Calculated properties

Q: What does PBE0-D3(BJ)//ωB97X-D3(BJ) give for the gas-phase dissociative ionization e⁻ + InF3(thf) → InF3⁺ + THF + 2 e⁻ (thf: tetrahydrofuran) (remark: not checked against measurements)?
A: The 0 K thermochemical threshold energy is 14.04 eV.